Calculated properties

| Crystal | Symmetry | Case | Theory | Remark | Result |
|---|---|---|---|---|---|
| CaSbO2Cl | P21/m | +1% biaxial strain in the (001) plane | revTPSS | - | calculated smallest direct gap 3.955 eV |
| SrBaNa2Sb2 | P-4m2 | - | HISS | - | calculated smallest direct gap 2.237 eV; hole mass (harmonic mean over directions) 1.067 m_e; shear modulus (Hill average) 11.98 GPa; Young's modulus (Hill average) 30.97 GPa; elastic constant C11 41.11 GPa; elastic constant C12 19.21 GPa |
| AgScO2 | P63/mmc | at 12 GPa | GW (G₀W₀@r²SCAN) | - | calculated smallest direct gap 3.998 eV |
| Hf2GeSiO8 | Cmm2 | - | hybrid DFT (HSE06) | - | calculated smallest direct gap 4.684 eV |
| delafossite AgAlO2 | R-3m | - | LC-ωPBE | - | calculated smallest direct gap 9.108 eV |
| In2GaP3 | P3m1 | -2.25% biaxial strain in the (0001) plane | GLLB-SC | - | calculated smallest direct gap 1.390 eV |
| Ga3NP2 | I-4m2 | -3% uniaxial strain along [001] | revPBE0 | - | calculated smallest direct gap 2.005 eV |
| BaAgAuF6 | C2 | - | HSE03 | doubtful: this method may have relaxed the cell to another structure than the given one | calculated smallest direct gap 2.440 eV |
| RuPSe | P21/c | - | SCAN | - | calculated smallest direct gap 1.009 eV |
| LuMoO4Br | P-1 | - | DFT (PBEsol) | - | calculated smallest direct gap 2.128 eV |
| ordered GaP0.8Sb0.2 | I-4 | - | BEEF-vdW | - | calculated smallest direct gap 1.391 eV |
| cinnabar-type HgO | - | +1.6% uniaxial strain along [0001] | rMS-RPBEl | - | calculated smallest direct gap 1.839 eV |